Calculated properties

Compound, System, Functional, Remark, Result
"tetragonal (P42/nmc) HfO2 with Al on 12.5% of the cation sites, Ge on 6.25% of the cation sites and compensating vacancies on 3.12% of the O sites", "stress-free, one quasi-random Hf26Al4Ge2O62 cell", LDA, "the same calculation in r2SCAN+rVV10 missed its lab check; the tetragonal cell is distorted, and is tetragonal only on average", "mean static dielectric constant at fixed strain 23.7; ε_min^S (static, smallest principal value) 19.2; middle eigenvalue of the static dielectric tensor at fixed strain 24.3; largest eigenvalue of the static dielectric tensor at fixed strain 27.4"
Mn-doped tetragonal (P42/nmc) ZrO2 with Mn on 6.25% of cation sites and compensating vacancies on 3.12% of O sites, "zero stress, one Zr30Mn2O62 special quasirandom structure (SQS)", LDA, the same calculation in r2SCAN+rVV10 missed its lab check, "mean static dielectric constant at fixed strain 37.3; ε_min^S (static, smallest principal value) 22.2; middle eigenvalue of the static dielectric tensor at fixed strain 42.6; largest eigenvalue of the static dielectric tensor at fixed strain 47.1"
polar o-ZrO2 with 9.38% of the cations replaced by Ti, "zero stress, one Zr29Ti3O64 special quasirandom structure (SQS)", r2SCAN+rVV10, -, "mean static dielectric constant at fixed strain 29.2; static k value along the long a-axis at fixed strain 22.7; static dielectric constant along b at fixed strain 31.1; ε_c at fixed strain (static, polar axis) 33.7"
"Ce-substituted ZrO2 (monoclinic, P21/c) with a Ce cation fraction of 3.12%", "zero stress, one Zr31CeO64 special quasirandom structure (SQS)", r2SCAN, -, "mean static dielectric constant at fixed strain 20.5; ε_min^S (static, smallest principal value) 17.0; middle eigenvalue of the static dielectric tensor at fixed strain 21.4; largest eigenvalue of the static dielectric tensor at fixed strain 23.2"
"non-centrosymmetric orthorhombic ZrO2 (Pca2_1) with a cation-site Al fraction of 12.5%, a compensating O-site vacancy fraction of 3.12% and the dopants filling neighbouring cation sheets one at a time perpendicular to the a direction", "Zr28Al4O62 periodic cell, no epitaxial constraint, relaxed lattice", PBEsol, the polar phase is strongly distorted; linear only in small fields, "mean static dielectric constant at fixed strain 36.6; static k value along the long a-axis at fixed strain 21.2; static dielectric constant along b at fixed strain 32.3; ε_c at fixed strain (static, polar axis) 56.2"
(001)-oriented TiO2/HfO2 superlattice in the rutile structure, "3 and 3 cation planes in turn, stress-free, space group Amm2, the ideal rutile cell's axes a ≤ b, single domain at 0 K and fixed strain", LDA, "the same calculation in r2SCAN+rVV10 missed its lab check; functionals give different space groups; the cell is polar, so this may be a frozen ferroelectric's response; undoped rutile TiO2 comes out much too soft", mean static relative permittivity 223; out-of-plane ε_s 63.1; static ε_r (E ∥ a) 303; ε_b(0) 303; total (ionic + electronic) dielectric constant in the c direction 63.1
"vacancy-compensated Mg-doped Pca2₁ HfO2, Mg on 3.12% of cation sites and vacancies on 1.56% of O sites", "(001) layer biaxially strained by -1%, one Hf31MgO63 quasirandom cell, no configurational averaging", PBEsol, not checked against measurements, "mean static dielectric constant at fixed strain 21.2; film k value (static, out-of-plane, fixed strain) 22.1; mean electronic dielectric constant 5.06; static k value along the long a-axis at fixed strain 18.9; static dielectric constant along b at fixed strain 22.7; ε_c at fixed strain (static, polar axis) 22.1"
monoclinic (P21/c) ZrO2 with Y on 12.5% of the cation sites and Ta on 12.5% of the cation sites, "stress-free, one quasi-random Zr24Y4Ta4O64 cell", PBEsol, -, "mean static dielectric constant at fixed strain 21.2; ε_min^S (static, smallest principal value) 17.1; middle eigenvalue of the static dielectric tensor at fixed strain 22.2; largest eigenvalue of the static dielectric tensor at fixed strain 24.4"
monoclinic (P21/c) HfO2 with Sm on 18.8% of the cation sites and compensating vacancies on 4.69% of the O sites, "stress-free, one quasi-random Hf26Sm6O61 cell", r2SCAN+rVV10, -, "mean static dielectric constant at fixed strain 17.3; ε_min^S (static, smallest principal value) 15.3; middle eigenvalue of the static dielectric tensor at fixed strain 17.9; largest eigenvalue of the static dielectric tensor at fixed strain 18.8"
Er-doped monoclinic Hf0.5Zr0.5O2 (P21/c) with Er on 12.5% of cation sites and charge-compensating vacancies on 3.12% of O sites, "zero stress, one Hf14Zr14Er4O62 special quasirandom structure (SQS)", PBEsol, -, "mean static dielectric constant at fixed strain 18.9; ε_min^S (static, smallest principal value) 16.3; middle eigenvalue of the static dielectric tensor at fixed strain 19.4; largest eigenvalue of the static dielectric tensor at fixed strain 21.1"
Er-doped monoclinic HfO2 (P21/c) with Er on 6.25% of cation sites and charge-compensating vacancies on 1.56% of O sites, "in-plane cell vectors of the polar phase's (001) plane scaled by 0% biaxial strain, own orientation of lowest energy, one special quasi-random Hf30Er2O63 cell", r2SCAN+rVV10, not checked against measurements, "mean static dielectric constant at fixed strain 16.9; clamped static out-of-plane κ for the long axis along the film normal and the 2-fold axis in the film plane 14.6; mean electronic dielectric constant 4.54; ε_min^S (static, smallest principal value) 14.2; middle eigenvalue of the static dielectric tensor at fixed strain 18.0; largest eigenvalue of the static dielectric tensor at fixed strain 18.5"
Y-doped tetragonal (P42/nmc) ZrO2 with Y on 12.5% of cation sites and compensating vacancies on 3.12% of O sites, "in-plane cell vectors of the polar phase's (111) plane scaled by -2% biaxial strain, own orientation of lowest energy, one special quasi-random Zr28Y4O62 cell", r2SCAN+rVV10, this method missed its lab check, "mean static dielectric constant at fixed strain 34.6; static permittivity normal to the film at fixed strain, with its fourfold axis at about 55° to the film's normal 37.0; ε_min^S (static, smallest principal value) 26.7; middle eigenvalue of the static dielectric tensor at fixed strain 36.2; largest eigenvalue of the static dielectric tensor at fixed strain 41.0"